First-principles data

With r²SCAN with HSE06 band edges, we obtain for Si on O's site in cubic Sc2O3 in Ia-3 (remark: a charge may not be stable; the host's gap may be too narrow) a charge-state transition level (0/−) referenced to the VBM of 4.64 eV, a charge-state transition level (0/−) under the CBM of 1.05 eV, a charge-state transition level (−/2−) referenced to the VBM of 4.85 eV and a charge-state transition level (−/2−) under the CBM of 0.84 eV.
With RPBE//r²SCAN+rVV10, we obtain for the reaction O-H* + WF6 → O-WF5* + HF (first ligand exchange) on hydroxylated w-ZnO(10-10) (3.0 terminal OH, 3.0 bridging OH and 3.0 H2O per nm²) (1.34 nm² slab cell) (remark: not checked against measurements; other bonds change too) an adsorption energy of the reactant before it reacts (negative values mean binding) of -0.24 eV, a reaction energy from separated reactants to separated products of 0.03 eV, a reaction energy excluding product desorption (separated reactants to adsorbed products) of -0.12 eV and a desorption energy of the gaseous product of 0.15 eV.
With r²SCAN on HSE06 geometries, we obtain for N on O's site next to N on O's site in anatase TiO2 in I41/amd (charge -1, spin 1/2, about C1 symmetry, nucleus: O with 3 Ti at 1.92 to 2.00 Å, 2.75 Å from the atom with the most spin) (remark: this charge is never the stable one) a nuclear quadrupole coupling constant of ¹⁷O of -0.78 MHz and a N↑ − N↓ in the atom's Voronoi cell of 0.038 electrons.
Calculations on the Mg-O pair (Mg_Si–O_i) in 4H-silicon carbide (4H polytype, charge -1, spin 1/2, on the quasi-cubic site of Si, about Cs symmetry, nucleus: Mg with 1 O at 1.94 Å and 4 C at 2.05 to 2.34 Å, part of the defect, 2.34 Å from the atom with the most spin) with DD-PBE0 on HSE06 geometries (remark: the isotropic part lacks core polarization) yield an isotropic part of the ²⁵Mg hyperfine tensor of 2.27 MHz and an anisotropic ²⁵Mg hyperfine coupling constant b (A∥ = a + 2b) of -0.34 MHz.
With HSE06 on r²SCAN geometries, we obtain for a Ga atom (bonded to 4 O; 3.30 Å from the defect) at interstitial H (charge +1; as a hydroxyl; nearest metals Zn at 2.4 Å, Zn at 2.4 Å, Zn at 2.4 Å, Zn at 2.6 Å and In at 2.7 Å) in amorphous indium gallium zinc oxide with an atomic ratio of In:Ga:Zn = 1:1:4 (remark: such values missed their lab check; a learned potential made the glass; includes a lasting rearrangement of the glass) a C_Q(⁷¹Ga) of 16.3 MHz.
Calculations on the reaction Si2H6* → SiH3SiH2* + H* on Si-terminated C54-TiSi2(111) precovered with 3.9 (Cp) per nm² (1.82 nm² cell) with harmonic transition-state theory on optB88-vdW//rev-vdW-DF2 (remark: the same calculation in rev-vdW-DF2 missed its lab check on clean surfaces' barriers; the layer has a lower arrangement that the search missed; the saddle has no imaginary mode on a rigid slab; getting through the layer probably has a higher barrier) yield a log10 k_f(200 °C) in s⁻¹ of 1.7, a log10 k_f(300 °C) in s⁻¹ of 3.2, a log10 k_f(400 °C) in s⁻¹ of 4.2 and a log10 of the unblocked reaction probability per gas-surface encounter at 300 °C (no blocking by the layer) of -8.5.
With HSE06, we obtain for the Sr-Li pair (Sr_Hf–Li_i) in m-hafnium oxide (overall spin moment 1 μB when the defect charge is 0, 0 μB when it is -1, metastable arrangement when it is -1) (remark: one charge is never the lowest (negative U)) a configuration coordinate displacement ΔQ for the 0/-1 transition of 4.48 amu^½ Å and a maximum displacement of any atom between the q = 0 and q = -1 geometries of 0.32 angstrom.
Calculations on CH2CC(ads) → CHCC(ads) + H(ads) on Al-terminated D023-ZrAl3(110) with harmonic transition-state theory on RPBE//rev-vdW-DF2 yield a log10 k_f(200 °C) in s⁻¹ of 0.6, a log10 k_f(300 °C) in s⁻¹ of 2.8 and a log10 k_f(400 °C) in s⁻¹ of 4.4.
With DD-PBE0 on r²SCAN geometries, we obtain for an isolated Y atom dissolved interstitially in a-C:H (H atomic fraction 36%) (net charge +1, Fermi energy at midgap, cell average over ground-state sites) (remark: not checked against measurements; the glass is a bond-switching model; an electronic state is unsure; the glass settled further in some cells) a solution energy relative to a free Y atom of -3.99 eV.
With HSE06 + one-dimensional multiphonon theory, we obtain for Os replacing Ti in tetragonal strontium titanate (M_tot = 2 μ_B at q = +2, M_tot = 3 μ_B at q = +1) (remark: the carrier changes its orbital on the way; depends on the cell's size; may include a distortion of the host itself; from an extrapolated curve; such values missed their lab check badly, and real capture can be far faster) a direct multiphonon-emission cross section for valence-band hole capture at 300 K, q = +1 of 9.6e-17 cm², a direct multiphonon-emission cross section for valence-band hole capture at 150 K, q = +1 of 1e-16 cm², a direct multiphonon-emission cross section for valence-band hole capture at 450 K, q = +1 of 9.5e-17 cm², a C_p (300 K, direct multiphonon capture, defect charge q = +1 before capture) of 6.3e-10 cm³/s and an activation energy of the hole capture cross section near 300 K for charge state +1 of 0.00 eV.
With r²SCAN+rVV10, we obtain for the ligand transfer F* + Zn(C2H5)2 → C2H5* + ZnF(C2H5), which hands C2H5 to a top Al atom (originally bonded to 3 O and 3 F) on F-terminated α-Al2O3(0001) (15.3 F/nm²) (lateral cell area of 1.37 nm²) (remark: not checked against measurements) a ΔE_ads before reaction (negative if bound) of -0.41 eV, a reaction energy from the separated reactants to the separated products of 1.97 eV, an E(adsorbed products) − E(separated reactants) of 1.00 eV and a product desorption energy of 0.97 eV.
With r2SCAN, we obtain for H_int in a-InGaSnZnO, In:Ga:Sn:Zn = 2:1:1:2 (145-atom supercell, sample 1, E_F at the CBM, referenced to ½H2) (remark: a learned potential made the glass; not checked against measurements) a defect formation energy at the lowest-energy site, q = +1 of -1.22 eV and a formation energy at the most stable site in charge state -1 (hydride only at charge -1) of 1.38 eV.
Calculations on Sc on Al's site next to interstitial N in wurtzite AlN in P63mc (charge -3, atom: N with 5 Al at 1.91 to 2.03 Å, 1 Sc at 2.12 Å and 3 N at 2.28 to 2.33 Å, part of the defect) with r²SCAN ΔSCF (remark: such values missed their lab check) yield a N 1s BE shift vs. pristine crystal of -3.90 eV, a N 1s BE shift due to initial-state effects, relative to the perfect lattice of -3.68 eV and a ΔE_B(N 1s) due to final-state effects (vs. the pristine host) of -0.22 eV.
With r2SCAN, we obtain for Y,H-codoped t-ZrO2 (P42/nmc) with 3.12% Y on the cation sublattice and 1.56% H on the anion sublattice (cell and ions relaxed to zero stress, single Zr31YO63H SQS cell) (remark: not checked against measurements) a shortest cell edge in the pseudocubic setting of 5.099 angstrom, a median of the three pseudocubic lattice parameters of 5.099 angstrom and a max(a_pc, b_pc, c_pc) of 5.228 angstrom.
With harmonic transition-state theory on rev-vdW-DF2, we obtain for the reaction Al(C2H5)3* → Al(C2H5)2* + C2H5* on Al-terminated Al3Ti(110) precovered with 2.9 N(CH3)2 per nm² (1.4 nm² cell) (remark: this method missed its lab check on clean surfaces' barriers; it may split as it lands; may be too fast, as any rise to the separated fragments isn't counted) a log10 k_f(200 °C) in s⁻¹ of 7.1, a log10 k_f(300 °C) in s⁻¹ of 7.8 and a log10 k_f(400 °C) in s⁻¹ of 8.2.
Calculations on one adsorbed Pt atom at a close-packed step edge of Pt(100) with transition-state theory on RPBE with r²SCAN+rVV10's prefactor (remark: the same calculation in r2SCAN+rVV10 missed its lab check on barriers) yield a single-path hop rate of a step-attached adatom along the step foot at 25 °C of 66 s⁻¹, a single-path hop rate of a step-attached adatom along the step foot at 100 °C of 9200 s⁻¹, a single-path hop rate of a step-attached adatom along the step foot at 250 °C of 2.6e+06 s⁻¹ and a single-path hop rate of a step-attached adatom along the step foot at 400 °C of 5.8e+07 s⁻¹.
With r²SCAN+rVV10, we obtain for acetic acid adsorbed on α-cristobalite SiO2(101) with 4.9 OCH3 per nm² (molecular adsorption, coverage 0.61 nm⁻²) (remark: distant slab atoms move, so it may depend on the cell's size) a substrate deformation energy E_def,sub of 0.12 eV, a molecular deformation energy on adsorption of 0.03 eV, an interaction energy between the deformed adsorbate and the deformed surface of -0.77 eV and a non-local van der Waals contribution to the adsorption energy of -0.29 eV.
Calculations on a Ga atom (bonded to 5 O; 3.33 Å from the defect) at interstitial H (charge -1; as H on metal; nearest metals Ga at 1.5 Å, Ga at 2.5 Å, Ga at 3.0 Å, Ga at 3.1 Å and Ga at 3.3 Å) in amorphous In-Ga oxide (In:Ga = 1:2) with r2SCAN (remark: not checked against measurements; a learned potential made the glass; usually not the lowest form at this charge; without the cell's charged background, about 0.2 eV higher per unit of positive charge; with the core hole its sign may differ) yield an initial-state Ga 1s core-level shift (CLS) from the mean Ga binding energy in the defect-free film of -0.06 eV and an initial-state chemical shift of the Ga 1s XPS binding energy from the same atom's defect-free value of 0.04 eV.
With B3LYP-D4/C-PCM, we obtain for the first transition state in the aqueous oxidation of the Si-Si bond of SiH2(OH)-SiH3 (a cluster model of silicon) by H2O2 with HF (3 further explicit waters, etchant at 1 mol/L, its parts already together, multistep oxidation; at this point: Si-O forms and 5 H transfers) a Si–Si distance to the leaving group of 2.353 angstrom, an imaginary frequency (absolute value) of 349 cm-1, a r(Si–O, forming) of 2.329 angstrom and an angle between the incoming and leaving groups at the reaction center of 87 degrees.
With r²SCAN+rVV10//rev-vdW-DF2, we obtain for the reaction Rh(EtCp)(chd)(g) + 69/2 O3(g) → Rh(s) + 13 CO2(g) + 69/2 O2(g) + 17/2 H2O(g) (chd: 1,3-cyclohexadiene) (remark: this method missed its lab check, putting depositions too far uphill) an electronic energy of reaction of -133.14 eV, a Gibbs free energy of reaction at 200 °C and 1 bar partial pressure of each gas of -146.83 eV, a Gibbs free energy of reaction at 300 °C and 1 bar partial pressure of each gas of -149.81 eV and a Gibbs free energy of reaction at 400 °C and 1 bar partial pressure of each gas of -152.71 eV.
Calculations on a Zn atom (neighbours O at 1.93, 2.01 and 2.09 Å; H at 1.63 Å; nearest metal In at 3.14 Å; 1.63 Å from the defect) at an O vacancy holding one H (charge -1; as H on metal; the missing O was bonded to 4 Zn; nearest metals Zn at 1.6 Å, Zn at 1.8 Å, Zn at 1.8 Å, Zn at 2.3 Å and Zn at 3.1 Å) in amorphous In-Ga-Zn oxide (In:Ga:Zn = 1:3:6) with LAK ΔSCF on r²SCAN geometries (remark: not checked against measurements; a learned potential made the glass; metals trap two of the electrons, and in HSE06 such forms are almost never as stable as charge +1; without the cell's charged background, about 0.2 eV higher per unit of positive charge) yield a Zn 2p core-level binding energy shift relative to the Zn average in the defect-free film of -0.06 eV.
With rev-vdW-DF2//r²SCAN+rVV10, we obtain for AsH3 on fluorinated bixbyite In2O3(111) (3.4 bridging F/nm²) (coverage 0.56 per nm², reacted: split into AsH2 (on O) and H (on O), 1 As-H bond opened) (remark: not checked against measurements; electrons probably enter the slab's conduction band, so it's sensitive to the cell and method; other products may be lower) a reaction energy for chemisorption from the gas, with reaction at the surface (negative = exothermic) of -1.04 eV.
Calculations on a periodic anatase TiO2/GeO2 (100) heterostructure (3 and 1 cation planes in turn, stress-free, space group Pmma, the ideal anatase cell's axes) with PBEsol (remark: the same calculation in r2SCAN+rVV10 missed its lab check) yield a frequency of the a-polarised soft phonon of 256 cm-1, a b-axis soft-mode frequency of 253 cm-1, a soft-mode frequency along the c axis of 345 cm-1, a soft-mode share of the a-axis lattice permittivity of 0.59, a fraction of the b-axis ionic permittivity due to the soft mode of 0.49 and a c-axis soft-mode contribution normalized to the c-axis ionic dielectric constant of 0.53.
With LAK on r²SCAN geometries, we obtain for an O atom (bonded to 2 Ga and 1 Zn; 3.34 Å from the defect) at an O vacancy (charge 0; the missing O was bonded to 1 In, 1 Ga and 1 Zn; nearest metals Ga at 1.7 Å, Zn at 1.9 Å, In at 2.4 Å, Zn at 3.0 Å and Zn at 3.5 Å) in amorphous indium gallium zinc oxide with an atomic ratio of In:Ga:Zn = 4:2:3 (remark: such values missed their lab check; a learned potential made the glass) a ¹⁷O quadrupolar coupling constant C_Q of 4.25 MHz.
With HSE06, we obtain for O on N's site with added H near the interface of Al2O3 on Al0.25Ga0.75N(0001) (in the Al0.25Ga0.75N, 3.6 Å away from interface 1 with Al2O3, gallium face (0001)) (remark: one site in one model; not checked against measurements) a detachment energy of hydrogen as a free atom, with the charge state staying at 0 of 2.27 eV, a hydrogen binding energy referenced to the free atom (Fermi energy at the Al0.25Ga0.75N valence-band maximum, positive if favourable) of 2.82 eV, a H binding energy relative to the gas-phase atom (positive when bound, E_F midway between the VBM and CBM of Al0.25Ga0.75N) of 0.96 eV and an energy gain on capture of a neutral H atom from vacuum (Fermi level at the Al0.25Ga0.75N conduction-band minimum, positive if exothermic) of 1.99 eV.
Calculations on the Mg-vacancy pair (Mg_Ga–V_P) in zinc-blende gallium phosphide (charge +1, spin 1/2, about C3v symmetry, nucleus: P with 3 Ga at 2.32 to 2.35 Å and 1 Mg at 2.46 Å, 4.65 Å from the atom with the most spin, mean of 3 alike) with HSE06 (remark: this charge is never the stable one) yield a N↑ − N↓ in the atom's Voronoi cell of 0.011 electrons and a p-projected spin magnetization within the atom's PAW sphere of 0.006 electrons.
Calculations on the gas-phase dissociative electron attachment e⁻ + ScH(OiPr)2 → Sc(OiPr)2⁻ + H with PBE0-D3(BJ)//ωB97X-D3(BJ) (remark: not checked against measurements) yield a reaction threshold energy from thermochemistry at 0 K of 2.33 eV.
With G0W0@ωB97X-D3(BJ)//ωB97X-D3(BJ), we obtain for gaseous MgPh2 (name: diphenylmagnesium) (remark: not checked against measurements) a binding energy of occupied level 2, counted from the highest, with levels of like energy grouped of 8.9 eV, a binding energy of occupied level 3, counted from the highest, with levels of like energy grouped of 10.0 eV, a binding energy of occupied level 4, counted from the highest, with levels of like energy grouped of 11.8 eV, a binding energy of occupied level 5, counted from the highest, with levels of like energy grouped of 12.2 eV, a binding energy of occupied level 6, counted from the highest, with levels of like energy grouped of 13.2 eV and a binding energy of occupied level 7, counted from the highest, with levels of like energy grouped of 14.1 eV.
With LAK ΔSCF on r²SCAN geometries, we obtain for the O atom (of those within 4 Å) whose 1s level changes most at an O vacancy holding two H (charge 0) in amorphous In-Ga-Zn oxide (In:Ga:Zn = 3:1:1) (remark: not checked against measurements; a learned potential made the glass; some sites aren't minima in HSE06; some sites include a lasting rearrangement of the glass) a ΔE_B(O 1s) relative to the O average in the defect-free film (mean of 8 sites) of -0.01 eV, a minimum ΔE_B(O 1s) over 8 sites, referenced to the mean for O in the defect-free film of -0.58 eV, an O 1s core-level shift (CLS) from the mean O 1s BE of the defect-free film, maximum across 8 sites of 0.82 eV and a 1-standard-deviation spread of the O 1s XPS chemical shift over 8 sites of 0.55 eV.
With HSE06 on r²SCAN geometries, we obtain for Ru dopant on the Si lattice site at the positive (interstitial) Frank partial in cubic Si (silicon) in Fd-3m (Burgers vector 1/3⟨111⟩, line along ⟨110⟩, fault plane (111), core structure: 5/7 ring, with every atom fourfold, one defect per 15.4 Å of line) (remark: the same calculation in r2SCAN missed its lab check) a defect–dislocation binding energy for q = 0, positive for attraction of 1.18 eV.
With HSE06-D3(BJ)//r²SCAN+rVV10, we obtain for the etch step (*Ge)(*GeH)2Ge• + CF4(g) → (*Ge)(*GeH)2GeF + CF3(g) (the dangling bond taking F from CF4) on H/Ge(110) at a coverage of one H on every top-layer Ge atom (periodic slab with a lateral area of 1.36 nm²) (remark: not checked against measurements) a ΔE_ads prior to reaction (< 0 when bound) of -0.12 eV, a reaction energy from separated reactants to separated products of 0.74 eV, a final-state energy relative to the separated reactants (products still adsorbed) of 0.59 eV and a desorption energy of the gas-phase product of 0.15 eV.
Calculations on the reaction Si-Si + HCl → Si-Cl + H-Si of one molecule with one Si-Si bond in non-crystalline SiOₓ of composition x = 1.75 (Si40O70 cell) (at one 2.35 Å bond picked for a low transition state, with the attacked Si bonded to 3 O and 1 Si, and the leaving Si to 3 O and 1 Si at angles of 105°, 112° and 116° to the bond, in the product) with r²SCAN+rVV10 (remark: the glass is a bond-switching model) yield a distance between the attacked and leaving Si atoms of 3.95 angstrom, a Si–Cl distance (attacked atom to the molecule's Cl) of 2.02 angstrom, an interatomic distance between the reacting molecule's Cl and the migrating H of 4.84 angstrom and a r(leaving Si···transferred H) of 1.46 angstrom.